First-principles data

HSE gives Mg2BiI in #122 a calculated energy band gap of 1.55 eV.